With HISS+SOC, we obtain for tetragonal CsRb₄Br₅ (001) [I4/mmm, #139] (17.3-Å-thick slab) a theoretical band gap of 5.62 eV.
With r2SCAN, we obtain for Zr4InSiC2 [P-6m2] a theoretical band gap of 0.00 eV.
Calculations on the (001) surface of Co5Ni2 [C2/m] (5.4 Å film) with HSE06 yield a theoretical band gap of 0.00 eV.
With HSE06, we obtain for the (001) surface of HfSeTe [F-43m] (10.9 Å film) a theoretical band gap of 0.60 eV.
Calculations on tetragonal TaCu₂Al [P4mm, #99] with WC yield a theoretical band gap of 0.00 eV.
Calculations on a (001) film of TiRh (about 8 Å thick, with Ir for the outermost Rh) with HSE06 yield a theoretical band gap of 0.00 eV.
Calculations on tetragonal Ti₂Mo₂N₃ (100) [I4/mmm, #139] (8.4-Å-thick slab) with PBEsol yield a theoretical band gap of 0.00 eV.
With HSEsol+SOC, we obtain for monoclinic BaZnP (100) [C2/m, #12] (11.4-Å-thick slab) a theoretical band gap of 0.52 eV.
With HSE06, we obtain for tetragonal ScCoC₂ [P4/nmm, #129] a theoretical band gap of 0.00 eV.
Calculations on Ga2SeS [P2/m] with HSE06+D3(BJ) yield a theoretical band gap of 2.06 eV.
Calculations on a (100) surface slab of Cu₅Zn₂Al (~7 Å thick ({110} of the parent tetragonal lattice), outermost Al replaced by In) with HISS yield a theoretical band gap of 0.00 eV.
With HSE06, we obtain for orthorhombic GaAl₂As₂Sb (010) [Imm2, #44] (18.5-Å-thick slab) a theoretical band gap of 1.19 eV.
Calculations on monoclinic Rh₂Ga₂Ge [C2/m, #12] with OFR2 yield a theoretical band gap of 0.00 eV.
With rMS-RPBEl, we obtain for trigonal WCuAl [P3₁12, #151] a theoretical band gap of 0.00 eV.
Calculations on tetragonal Fe₂Ge (101) [I4/mmm, #139] (11.3-Å-thick slab) with PBEsol yield a theoretical band gap of 0.00 eV.
Calculations on the (001) surface of MoAl2 [Cmcm] (11.0 Å film) with r2SCAN+D3(BJ) yield a theoretical band gap of 0.00 eV. When bulk MoAl2 (phase not stated) is measured, the band gap is 0 eV (metallic, no gap).
With LDA, we obtain for a (101̄0) surface slab of Ta₂Co₃Sn (about 13 Å thick, orientation given in the ordered crystal's axes, with nickel in place of the outermost cobalt) a theoretical band gap of 0.00 eV.
Calculations on the (001) surface of Ba2AuSe [Pmmn] (9.4 Å film) with HSEsol yield a theoretical band gap of 0.00 eV.
With optPBE-vdW, we obtain for tetragonal V₈Ir [I4/mmm, #139] a theoretical band gap of 0.00 eV.
Calculations on a (100) surface slab of HfPt₂Cu (~8 Å thick ({110} of the parent tetragonal lattice), outermost Cu replaced by Ag) with LDA yield a theoretical band gap of 0.00 eV.
With sX-LDA, we obtain for orthorhombic ZnTeMoO₆ [P2₁2₁2, #18] a theoretical band gap of 3.99 eV.
Calculations on a (101̄0) surface slab of CaMgAu₂ (about 9 Å thick, orientation given in the ordered crystal's axes, with zinc in place of the outermost gold) with PBEsol yield a theoretical band gap of 0.00 eV.
With HSE06, we obtain for tetragonal Mn₃B₂ (101) [P4/mbm, #127] (5.1-Å-thick slab) a theoretical band gap of 0.00 eV.
With r2SCANh, we obtain for PdSiSe3 [C2/m] a theoretical band gap of 1.74 eV.
Calculations on tetragonal Ir₅CuAl₄ (110) [P4/mmm, #123] (4.2-Å-thick slab) with HSE06 yield a theoretical band gap of 0.00 eV.
Calculations on monoclinic SrCuMnSe₃ [P2₁/m, #11] with HISS yield a theoretical band gap of 0.00 eV.
Calculations on a sheet of Sb2Te5 [C2/m] (3 layers) with optB86b-vdW yield a theoretical band gap of 0.45 eV.
Calculations on the (100) surface of BaMg2Sn2 [P4/nmm] (4.9 Å film) with HSE06 yield a theoretical band gap of 0.00 eV.
Calculations on monoclinic Cu₄BeZnGe₂Se₆Te₂ [Pm, #6] with PBEsol yield a theoretical band gap of 0.00 eV.
Calculations on a sheet of VTeSe4 [P-1] (2 layers) with r2SCAN+rVV10 yield a theoretical band gap of 0.00 eV.
With HSE06, we obtain for Ba3IrO6 [C2/m] a theoretical band gap of 1.67 eV.
With HISS, we obtain for a (001) surface slab of calcium peroxide (≈14 Å thick, Ca → Ba substitution at the outermost Ca sites) a theoretical band gap of 2.27 eV.